Computed values

transition-state theory with Eckart tunneling on PBE0-D3(BJ)//ωB97X-D3(BJ) gives the gas-phase ligand exchange TiCpCl3 + AlH3 → TiHCl3 + AlH2Cp (remark: not checked against measurements; in ωB97M-V at 300 °C it's limited by the products' separation, so only an upper bound; one step's saddle wasn't found in DFT) a log10 of the rate constant in cm³ molecule⁻¹ s⁻¹ (100 °C, high-pressure limit) of -23.4, a log10 of the rate constant in cm³ molecule⁻¹ s⁻¹ (200 °C, high-pressure limit) of -20.1, a log10 of the rate constant in cm³ molecule⁻¹ s⁻¹ (300 °C, high-pressure limit) of -18.0 and a log10 of the rate constant in cm³ molecule⁻¹ s⁻¹ (400 °C, high-pressure limit) of -16.7.
transition-state theory with Eckart tunneling on r2SCAN-D4//ωB97X-D3(BJ) predicts that the gas-phase abstraction Al(C2H5)3 + CF3 → Al(CH3CH)(C2H5)2 + CHF3 has a log10 of the rate constant in cm³ molecule⁻¹ s⁻¹ (100 °C, high-pressure limit) of -14.5, a log10 of the rate constant in cm³ molecule⁻¹ s⁻¹ (200 °C, high-pressure limit) of -14.4, a log10 of the rate constant in cm³ molecule⁻¹ s⁻¹ (300 °C, high-pressure limit) of -14.4 and a log10 of the rate constant in cm³ molecule⁻¹ s⁻¹ (400 °C, high-pressure limit) of -14.3.
transition-state theory with Eckart tunneling on r2SCAN-D4//ωB97X-D3(BJ) predicts that SiH(CH$_{2}$CH$_{3}$)(CH$_{3}$)$_{2}$ + Zn(C$_{2}$H$_{5}$)$_{2}$ → SiH(CH$_{2}$CH$_{3}$)$_{2}$(CH$_{3}$) + Zn(C$_{2}$H$_{5}$)(CH$_{3}$) (gas-phase ligand exchange) (remark: not checked against measurements) has a log10 of the rate constant in cm³ molecule⁻¹ s⁻¹ (100 °C, high-pressure limit) of -41.8, a log10 of the rate constant in cm³ molecule⁻¹ s⁻¹ (200 °C, high-pressure limit) of -36.5, a log10 of the rate constant in cm³ molecule⁻¹ s⁻¹ (300 °C, high-pressure limit) of -33.1 and a log10 of the rate constant in cm³ molecule⁻¹ s⁻¹ (400 °C, high-pressure limit) of -30.7.
transition-state theory with Eckart tunneling on PBE0-D3(BJ)//ωB97X-D3(BJ) gives the gas-phase protolysis Al(CH3)2Cl + PH3 → Al(CH3)(PH2)Cl + CH4 (remark: the same calculation in ωB97M-V missed its lab check on rates) a log10 of the rate constant in cm³ molecule⁻¹ s⁻¹ (100 °C, high-pressure limit) of -24.1, a log10 of the rate constant in cm³ molecule⁻¹ s⁻¹ (200 °C, high-pressure limit) of -21.9, a log10 of the rate constant in cm³ molecule⁻¹ s⁻¹ (300 °C, high-pressure limit) of -20.4 and a log10 of the rate constant in cm³ molecule⁻¹ s⁻¹ (400 °C, high-pressure limit) of -19.3.
transition-state theory with Eckart tunneling on PBE0-D3(BJ)//ωB97X-D3(BJ) predicts that ZrH$_{2}$F$_{2}$ + SiH$_{4}$ → ZrH$_{3}$F + SiH$_{3}$F (gas-phase ligand exchange) (remark: not checked against measurements) has a log10 of the rate constant in cm³ molecule⁻¹ s⁻¹ (100 °C, high-pressure limit) of -27.0, a log10 of the rate constant in cm³ molecule⁻¹ s⁻¹ (200 °C, high-pressure limit) of -24.1, a log10 of the rate constant in cm³ molecule⁻¹ s⁻¹ (300 °C, high-pressure limit) of -22.2 and a log10 of the rate constant in cm³ molecule⁻¹ s⁻¹ (400 °C, high-pressure limit) of -20.8.
transition-state theory with Eckart tunneling on CCSD(T)//ωB97X-D3(BJ) predicts that GeH$_{2}$(CH$_{3}$)$_{2}$ + Al(CH$_{3}$)$_{3}$ → GeH(CH$_{3}$)$_{3}$ + AlH(CH$_{3}$)$_{2}$ (gas-phase ligand exchange) (remark: not checked against measurements; its basis overbinds saddles with such heavy atoms, so the barrier is probably too low) has a log10 of the rate constant in cm³ molecule⁻¹ s⁻¹ (100 °C, high-pressure limit) of -29.1, a log10 of the rate constant in cm³ molecule⁻¹ s⁻¹ (200 °C, high-pressure limit) of -26.1, a log10 of the rate constant in cm³ molecule⁻¹ s⁻¹ (300 °C, high-pressure limit) of -24.2 and a log10 of the rate constant in cm³ molecule⁻¹ s⁻¹ (400 °C, high-pressure limit) of -22.8.
transition-state theory with Eckart tunneling on r2SCAN-D4//ωB97X-D3(BJ) predicts that the gas-phase conversion of ZrF₄ to ZrBrF₃ via protonolysis by HBr with release of HF (remark: the same calculation in ωB97M-V missed its lab check on rates) has a log10 of the rate constant in cm³ molecule⁻¹ s⁻¹ (100 °C, high-pressure limit) of -13.7, a log10 of the rate constant in cm³ molecule⁻¹ s⁻¹ (200 °C, high-pressure limit) of -13.4, a log10 of the rate constant in cm³ molecule⁻¹ s⁻¹ (300 °C, high-pressure limit) of -13.3 and a log10 of the rate constant in cm³ molecule⁻¹ s⁻¹ (400 °C, high-pressure limit) of -13.1.
transition-state theory with Eckart tunneling on ωB97M-V//ωB97X-D3(BJ) predicts that SnH(CH$_{3}$)$_{3}$ + SiH$_{4}$ → SnH$_{2}$(CH$_{3}$)$_{2}$ + SiH$_{3}$CH$_{3}$ (gas-phase ligand exchange) (remark: not checked against measurements) has a log10 of the rate constant in cm³ molecule⁻¹ s⁻¹ (100 °C, high-pressure limit) of -49.7, a log10 of the rate constant in cm³ molecule⁻¹ s⁻¹ (200 °C, high-pressure limit) of -42.0, a log10 of the rate constant in cm³ molecule⁻¹ s⁻¹ (300 °C, high-pressure limit) of -36.9 and a log10 of the rate constant in cm³ molecule⁻¹ s⁻¹ (400 °C, high-pressure limit) of -33.3.
transition-state theory with Eckart tunneling on PBE0-D3(BJ)//ωB97X-D3(BJ) gives the gas-phase reaction Ta(CH$_{3}$)$_{3}$Cl$_{2}$ + CH$_{3}$CH$_{2}$OH → Ta(CH$_{3}$CH$_{2}$O)(CH$_{3}$)$_{3}$Cl + HCl (remark: the same calculation in ωB97M-V missed its lab check on rates) a log10 of the rate constant in cm³ molecule⁻¹ s⁻¹ (100 °C, high-pressure limit) of -17.4, a log10 of the rate constant in cm³ molecule⁻¹ s⁻¹ (200 °C, high-pressure limit) of -16.9, a log10 of the rate constant in cm³ molecule⁻¹ s⁻¹ (300 °C, high-pressure limit) of -16.5 and a log10 of the rate constant in cm³ molecule⁻¹ s⁻¹ (400 °C, high-pressure limit) of -16.2.
transition-state theory with Eckart tunneling on CCSD(T)//ωB97X-D3(BJ) gives the gas-phase reaction SiCl(CH$_{3}$)$_{3}$ + CH$_{3}$CH$_{2}$OH → SiCl(CH$_{3}$)$_{2}$(OCH$_{2}$CH$_{3}$) + CH$_{4}$ (remark: the same calculation in ωB97M-V missed its lab check on rates) a log10 of the rate constant in cm³ molecule⁻¹ s⁻¹ (100 °C, high-pressure limit) of -37.3, a log10 of the rate constant in cm³ molecule⁻¹ s⁻¹ (200 °C, high-pressure limit) of -32.6, a log10 of the rate constant in cm³ molecule⁻¹ s⁻¹ (300 °C, high-pressure limit) of -29.6 and a log10 of the rate constant in cm³ molecule⁻¹ s⁻¹ (400 °C, high-pressure limit) of -27.4.
transition-state theory with Eckart tunneling on PW6B95-D3(BJ)//ωB97X-D3(BJ) gives the gas-phase reaction Sn(CH$_{3}$)$_{3}$(NH$_{2}$) + NH$_{3}$ → Sn(CH$_{3}$)$_{2}$(NH$_{2}$)$_{2}$ + CH$_{4}$ (remark: the same calculation in ωB97M-V missed its lab check on rates) a log10 of the rate constant in cm³ molecule⁻¹ s⁻¹ (100 °C, high-pressure limit) of -36.3, a log10 of the rate constant in cm³ molecule⁻¹ s⁻¹ (200 °C, high-pressure limit) of -31.5, a log10 of the rate constant in cm³ molecule⁻¹ s⁻¹ (300 °C, high-pressure limit) of -28.3 and a log10 of the rate constant in cm³ molecule⁻¹ s⁻¹ (400 °C, high-pressure limit) of -26.1.
transition-state theory with Eckart tunneling on PW6B95-D3(BJ)//ωB97X-D3(BJ) predicts that the gas-phase abstraction Cu(Me-amd) + CH3 → Cu(CH3NC(CH3)NCH2) + CH4 (Me-amd: N,N'-dimethylacetamidinate) (remark: not checked against measurements; overstated, as the saddle lies below the reactants) has a log10 of the rate constant in cm³ molecule⁻¹ s⁻¹ (100 °C, high-pressure limit) of -9.5, a log10 of the rate constant in cm³ molecule⁻¹ s⁻¹ (200 °C, high-pressure limit) of -10.2, a log10 of the rate constant in cm³ molecule⁻¹ s⁻¹ (300 °C, high-pressure limit) of -10.8 and a log10 of the rate constant in cm³ molecule⁻¹ s⁻¹ (400 °C, high-pressure limit) of -11.1.
transition-state theory with Eckart tunneling on PW6B95-D3(BJ)//ωB97X-D3(BJ) predicts that the gas-phase reaction MoH2Cp2 + SiF(OSiH3)3 → MoH2CpF + Si(OSiH3)3(cyclo[CHCHCHCHCH]) (second reactant: a molecular model of a fluoride; surface modeled: silica) (remark: not checked against measurements) has a log10 of the rate constant in cm³ molecule⁻¹ s⁻¹ (100 °C, high-pressure limit) of -44.8, a log10 of the rate constant in cm³ molecule⁻¹ s⁻¹ (200 °C, high-pressure limit) of -38.8, a log10 of the rate constant in cm³ molecule⁻¹ s⁻¹ (300 °C, high-pressure limit) of -34.9 and a log10 of the rate constant in cm³ molecule⁻¹ s⁻¹ (400 °C, high-pressure limit) of -32.2.
transition-state theory with Eckart tunneling on r2SCAN-D4//ωB97X-D3(BJ) gives the gas-phase protolysis Ru(CH2CHCH2)2(cod) + N2H4 → Ru(CH2CHCH2)(NH2NH)(cod) + CH3CHCH2 (cod: 1,5-cyclooctadiene) (remark: the same calculation in ωB97M-V missed its lab check on rates; a far lower saddle may exist) a log10 of the rate constant in cm³ molecule⁻¹ s⁻¹ (100 °C, high-pressure limit) of -23.5, a log10 of the rate constant in cm³ molecule⁻¹ s⁻¹ (200 °C, high-pressure limit) of -21.7, a log10 of the rate constant in cm³ molecule⁻¹ s⁻¹ (300 °C, high-pressure limit) of -20.4 and a log10 of the rate constant in cm³ molecule⁻¹ s⁻¹ (400 °C, high-pressure limit) of -19.5.
transition-state theory with Eckart tunneling on ωB97M-V//ωB97X-D3(BJ) (ωB97X-V for some structures) gives the gas-phase reaction WH(O)F$_{3}$ + H$_{2}$ → WH$_{2}$(O)F$_{2}$ + HF (remark: this method missed its lab check on rates) a log10 of the rate constant in cm³ molecule⁻¹ s⁻¹ (100 °C, high-pressure limit) of -33.5, a log10 of the rate constant in cm³ molecule⁻¹ s⁻¹ (200 °C, high-pressure limit) of -29.0, a log10 of the rate constant in cm³ molecule⁻¹ s⁻¹ (300 °C, high-pressure limit) of -26.0 and a log10 of the rate constant in cm³ molecule⁻¹ s⁻¹ (400 °C, high-pressure limit) of -23.9.
transition-state theory with Eckart tunneling on PW6B95-D3(BJ)//ωB97X-D3(BJ) predicts that ZrF$_{4}$ + SiH(CH$_{3}$)$_{3}$ → ZrHF$_{3}$ + SiF(CH$_{3}$)$_{3}$ (gas-phase ligand exchange) (remark: not checked against measurements) has a log10 of the rate constant in cm³ molecule⁻¹ s⁻¹ (100 °C, high-pressure limit) of -25.1, a log10 of the rate constant in cm³ molecule⁻¹ s⁻¹ (200 °C, high-pressure limit) of -22.8, a log10 of the rate constant in cm³ molecule⁻¹ s⁻¹ (300 °C, high-pressure limit) of -21.3 and a log10 of the rate constant in cm³ molecule⁻¹ s⁻¹ (400 °C, high-pressure limit) of -20.3.
transition-state theory with Eckart tunneling on PBE0-D3(BJ)//ωB97X-D3(BJ) predicts that the gas-phase reaction WOF$_{4}$ + CH$_{3}$CH$_{2}$OH → WO(CH$_{3}$CH$_{2}$O)F$_{3}$ + HF (remark: the same calculation in ωB97M-V missed its lab check on rates; overstated, as the saddle lies below the reactants) has a log10 of the rate constant in cm³ molecule⁻¹ s⁻¹ (100 °C, high-pressure limit) of -14.1, a log10 of the rate constant in cm³ molecule⁻¹ s⁻¹ (200 °C, high-pressure limit) of -14.2, a log10 of the rate constant in cm³ molecule⁻¹ s⁻¹ (300 °C, high-pressure limit) of -14.3 and a log10 of the rate constant in cm³ molecule⁻¹ s⁻¹ (400 °C, high-pressure limit) of -14.3.
transition-state theory with Eckart tunneling on PW6B95-D3(BJ)//ωB97X-D3(BJ) gives gas-phase abstraction from Nb(CH$_{3}$)$_{3}$Cl$_{2}$ by CH$_{3}$ to form Nb(CH$_{3}$)$_{3}$Cl and CH$_{3}$Cl (remark: not checked against measurements) a log10 of the rate constant in cm³ molecule⁻¹ s⁻¹ (100 °C, high-pressure limit) of -19.5, a log10 of the rate constant in cm³ molecule⁻¹ s⁻¹ (200 °C, high-pressure limit) of -18.0, a log10 of the rate constant in cm³ molecule⁻¹ s⁻¹ (300 °C, high-pressure limit) of -17.0 and a log10 of the rate constant in cm³ molecule⁻¹ s⁻¹ (400 °C, high-pressure limit) of -16.3.
transition-state theory with Eckart tunneling on PW6B95-D3(BJ)//ωB97X-D3(BJ) gives the gas-phase protolysis Ru(C2H5)Cp(CO)2 + CH3SH → Ru(CH3S)Cp(CO)2 + C2H6 (remark: the same calculation in ωB97M-V missed its lab check on rates) a log10 of the rate constant in cm³ molecule⁻¹ s⁻¹ (100 °C, high-pressure limit) of -40.2, a log10 of the rate constant in cm³ molecule⁻¹ s⁻¹ (200 °C, high-pressure limit) of -34.8, a log10 of the rate constant in cm³ molecule⁻¹ s⁻¹ (300 °C, high-pressure limit) of -31.3 and a log10 of the rate constant in cm³ molecule⁻¹ s⁻¹ (400 °C, high-pressure limit) of -28.8.
transition-state theory with Eckart tunneling on ωB97M-V//ωB97X-D3(BJ) predicts that the gas-phase reaction Mo(MeCp)(CO)(NO) + Si(CH3)(OSiH3)3 → Mo(Si(OSiH3)3)(MeCp)(CH3)(CO)(NO) (second reactant: a molecular model of a methyl; surface modeled: a low-k organosilicate) (remark: not checked against measurements; part of the path wasn't followed, so the barrier may be higher; overstated, as the saddle lies below the reactants; the pair may be trapped as a complex) has a log10 of the rate constant in cm³ molecule⁻¹ s⁻¹ (100 °C, high-pressure limit) of -16.2, a log10 of the rate constant in cm³ molecule⁻¹ s⁻¹ (200 °C, high-pressure limit) of -16.4, a log10 of the rate constant in cm³ molecule⁻¹ s⁻¹ (300 °C, high-pressure limit) of -16.5 and a log10 of the rate constant in cm³ molecule⁻¹ s⁻¹ (400 °C, high-pressure limit) of -16.6.
transition-state theory with Eckart tunneling on PW6B95-D3(BJ)//ωB97X-D3(BJ) predicts that the gas-phase conversion of IrCl(CO)₃ to IrI(CO)₃ via protonolysis by HI with release of HCl (remark: the same calculation in ωB97M-V missed its lab check on rates) has a log10 of the rate constant in cm³ molecule⁻¹ s⁻¹ (100 °C, high-pressure limit) of -16.9, a log10 of the rate constant in cm³ molecule⁻¹ s⁻¹ (200 °C, high-pressure limit) of -16.2, a log10 of the rate constant in cm³ molecule⁻¹ s⁻¹ (300 °C, high-pressure limit) of -15.7 and a log10 of the rate constant in cm³ molecule⁻¹ s⁻¹ (400 °C, high-pressure limit) of -15.3.
transition-state theory with Eckart tunneling on ωB97M-V//ωB97X-D3(BJ) gives the gas-phase reaction MoH2Cp2 + SiH(NH2)3 → MoH3Cp + Si(NH2)3(cyclo[CHCHCHCHCH]) (second reactant: a molecular model of a hydride on nitride; surface modeled: silicon nitride) (remark: not checked against measurements; another of the model's groups binds in the highest saddle, which may lie too low; needs a change of spin, so may be far slower) a log10 of the rate constant in cm³ molecule⁻¹ s⁻¹ (100 °C, singlet path, high-pressure limit) of -47.7, a log10 of the rate constant in cm³ molecule⁻¹ s⁻¹ (200 °C, singlet path, high-pressure limit) of -39.6, a log10 of the rate constant in cm³ molecule⁻¹ s⁻¹ (300 °C, singlet path, high-pressure limit) of -35.5 and a log10 of the rate constant in cm³ molecule⁻¹ s⁻¹ (400 °C, singlet path, high-pressure limit) of -32.5.
transition-state theory with Eckart tunneling on r2SCAN-D4//ωB97X-D3(BJ) predicts that the gas-phase reaction WO(CH$_{3}$O)$_{2}$F$_{2}$ + CH$_{3}$OH → WO(CH$_{3}$O)$_{3}$F + HF (remark: the same calculation in ωB97M-V missed its lab check on rates; overstated, as the saddle lies below the reactants) has a log10 of the rate constant in cm³ molecule⁻¹ s⁻¹ (100 °C, high-pressure limit) of -13.8, a log10 of the rate constant in cm³ molecule⁻¹ s⁻¹ (200 °C, high-pressure limit) of -13.6, a log10 of the rate constant in cm³ molecule⁻¹ s⁻¹ (300 °C, high-pressure limit) of -13.8 and a log10 of the rate constant in cm³ molecule⁻¹ s⁻¹ (400 °C, high-pressure limit) of -13.9.
transition-state theory with Eckart tunneling on PW6B95-D3(BJ)//ωB97X-D3(BJ) gives gas-phase SiH$_{2}$Cl$_{2}$ activation by IrCl(CO)$_{3}$ through oxidative addition to yield Ir(SiH$_{2}$Cl)Cl$_{2}$(CO)$_{3}$ (remark: the same calculation in ωB97M-V missed its lab check on rates; may be far slower at low pressure) a log10 of the rate constant in cm³ molecule⁻¹ s⁻¹ (100 °C, high-pressure limit) of -30.2, a log10 of the rate constant in cm³ molecule⁻¹ s⁻¹ (200 °C, high-pressure limit) of -27.1, a log10 of the rate constant in cm³ molecule⁻¹ s⁻¹ (300 °C, high-pressure limit) of -25.0 and a log10 of the rate constant in cm³ molecule⁻¹ s⁻¹ (400 °C, high-pressure limit) of -23.5.
transition-state theory with Eckart tunneling on r2SCAN-D4//ωB97X-D3(BJ) gives Rh(CH$_{2}$CHCH$_{2}$)$_{3}$ + Zn(C$_{2}$H$_{5}$)$_{2}$ → Rh(CH$_{2}$CHCH$_{2}$)$_{2}$(C$_{2}$H$_{5}$) + Zn(CH$_{2}$CHCH$_{2}$)(C$_{2}$H$_{5}$) (gas-phase ligand exchange) (remark: not checked against measurements; part of the path wasn't followed, so the barrier may be higher; a lower saddle may exist) a log10 of the rate constant in cm³ molecule⁻¹ s⁻¹ (100 °C, high-pressure limit) of -21.7, a log10 of the rate constant in cm³ molecule⁻¹ s⁻¹ (200 °C, high-pressure limit) of -20.7, a log10 of the rate constant in cm³ molecule⁻¹ s⁻¹ (300 °C, high-pressure limit) of -19.9 and a log10 of the rate constant in cm³ molecule⁻¹ s⁻¹ (400 °C, high-pressure limit) of -19.4.
transition-state theory with Eckart tunneling on ωB97M-V//ωB97X-D3(BJ) predicts that gas-phase abstraction from GaF$_{3}$ by SiCl$_{3}$ to form GaF$_{2}$ and SiCl$_{3}$F (remark: overstated, as the saddle lies below the reactants) has a log10 of the rate constant in cm³ molecule⁻¹ s⁻¹ (100 °C, high-pressure limit) of -11.3, a log10 of the rate constant in cm³ molecule⁻¹ s⁻¹ (200 °C, high-pressure limit) of -12.0, a log10 of the rate constant in cm³ molecule⁻¹ s⁻¹ (300 °C, high-pressure limit) of -12.4 and a log10 of the rate constant in cm³ molecule⁻¹ s⁻¹ (400 °C, high-pressure limit) of -12.7.
transition-state theory with Eckart tunneling on ωB97M-V//ωB97X-D3(BJ) predicts that the gas-phase silylation Cu(iPr-amd) + Si2Cl6 → Cu(SiCl3) + SiCl3N(C(CH3)(NCH(CH3)2))(CH(CH3)2) (iPr-amd: N,N'-diisopropylacetamidinate) (remark: not checked against measurements; in ωB97M-V at 300 °C it's limited by collisions, so only an upper bound; overstated, as the saddle lies below the reactants; the pair may be trapped as a complex) has a log10 of the rate constant in cm³ molecule⁻¹ s⁻¹ (100 °C, high-pressure limit) of -9.7, a log10 of the rate constant in cm³ molecule⁻¹ s⁻¹ (200 °C, high-pressure limit) of -9.6, a log10 of the rate constant in cm³ molecule⁻¹ s⁻¹ (300 °C, high-pressure limit) of -9.6 and a log10 of the rate constant in cm³ molecule⁻¹ s⁻¹ (400 °C, high-pressure limit) of -9.6.
transition-state theory with Eckart tunneling on ωB97M-V//ωB97X-D3(BJ) predicts that the gas-phase oxidative addition Ir(Me-amd)(CO)2 + N2H4 → Ir(Me-amd)(NH2)2(CO)2 (Me-amd: N,N'-dimethylacetamidinate) (remark: this method missed its lab check on rates; spin-contaminated; may be far slower at low pressure) has a log10 of the rate constant in cm³ molecule⁻¹ s⁻¹ (100 °C, high-pressure limit) of -44.5, a log10 of the rate constant in cm³ molecule⁻¹ s⁻¹ (200 °C, high-pressure limit) of -38.4, a log10 of the rate constant in cm³ molecule⁻¹ s⁻¹ (300 °C, high-pressure limit) of -34.3 and a log10 of the rate constant in cm³ molecule⁻¹ s⁻¹ (400 °C, high-pressure limit) of -31.3.
transition-state theory with Eckart tunneling on ωB97M-V//ωB97X-D3(BJ) predicts that gas-phase CH$_{3}$OH activation by IrCl(CO)$_{3}$ through oxidative addition to yield IrH(CH$_{3}$O)Cl(CO)$_{3}$ (remark: this method missed its lab check on rates; may be far slower at low pressure) has a log10 of the rate constant in cm³ molecule⁻¹ s⁻¹ (100 °C, high-pressure limit) of -36.8, a log10 of the rate constant in cm³ molecule⁻¹ s⁻¹ (200 °C, high-pressure limit) of -32.1, a log10 of the rate constant in cm³ molecule⁻¹ s⁻¹ (300 °C, high-pressure limit) of -28.9 and a log10 of the rate constant in cm³ molecule⁻¹ s⁻¹ (400 °C, high-pressure limit) of -26.6.
transition-state theory with Eckart tunneling on ωB97M-V//ωB97X-D3(BJ) predicts that the gas-phase protolysis Cu(P(CH3)3)Cp + HI → Cu(P(CH3)3)I + CpH (remark: this method missed its lab check on rates) has a log10 of the rate constant in cm³ molecule⁻¹ s⁻¹ (100 °C, high-pressure limit) of -15.9, a log10 of the rate constant in cm³ molecule⁻¹ s⁻¹ (200 °C, high-pressure limit) of -15.5, a log10 of the rate constant in cm³ molecule⁻¹ s⁻¹ (300 °C, high-pressure limit) of -15.2 and a log10 of the rate constant in cm³ molecule⁻¹ s⁻¹ (400 °C, high-pressure limit) of -15.0.
transition-state theory with Eckart tunneling on PBE0-D3(BJ)//ωB97X-D3(BJ) predicts that the gas-phase abstraction Si(CH3)3(N(CH3)2) + Cl → Si(CH2)(CH3)2(N(CH3)2) + HCl (remark: overstated, as the saddle lies below the reactants) has a log10 of the rate constant in cm³ molecule⁻¹ s⁻¹ (100 °C, high-pressure limit) of -9.4, a log10 of the rate constant in cm³ molecule⁻¹ s⁻¹ (200 °C, high-pressure limit) of -9.3, a log10 of the rate constant in cm³ molecule⁻¹ s⁻¹ (300 °C, high-pressure limit) of -9.3 and a log10 of the rate constant in cm³ molecule⁻¹ s⁻¹ (400 °C, high-pressure limit) of -9.4.
transition-state theory with Eckart tunneling on r2SCAN-D4//ωB97X-D3(BJ) predicts that the gas-phase protolysis Al(CH3)3 + CH3SH → Al(CH3S)(CH3)2 + CH4 (remark: the same calculation in ωB97M-V missed its lab check on rates) has a log10 of the rate constant in cm³ molecule⁻¹ s⁻¹ (100 °C, high-pressure limit) of -13.5, a log10 of the rate constant in cm³ molecule⁻¹ s⁻¹ (200 °C, high-pressure limit) of -13.6, a log10 of the rate constant in cm³ molecule⁻¹ s⁻¹ (300 °C, high-pressure limit) of -13.6 and a log10 of the rate constant in cm³ molecule⁻¹ s⁻¹ (400 °C, high-pressure limit) of -13.6.